First-principles data

| crystal | symmetry | method | theoretical bandgap [eV] |
|---|---|---|---|
| Ca4Rh7As6 | Im-3m | GGA-PBE | 0.00 |
| TlTeBrCl6 | P3m1 | HSE | 3.10 |